[r2SCAN] orthorhombic CdTe2 [#58]: net magnetization = 0.00 Bohr magnetons per atom